Calculated properties

[ωB97X-D3(BJ)] reactant complex of the gas-phase ligand exchange Rh(hfac)(CO)2 + AlH(CH3)2 → RhH(CO)2 + Al(hfac)(CH3)2, singlet; hfac: hexafluoroacetylacetonate: Al–O separation for the bond created by the reaction = 1.85 Å, aluminum-oxygen bond order from Mayer analysis for the bond that the reaction forms = 0.63
[ωB97X-D3(BJ)] the product complex of the gas-phase ligand exchange Pt(acac)2 + AlI3 → Pt(acac)I + Al(acac)I2, singlet; acac: acetylacetonate: Al–O separation for the bond created by the reaction = 1.78 Å, aluminum-oxygen bond order from Mayer analysis for the bond that the reaction forms = 1.73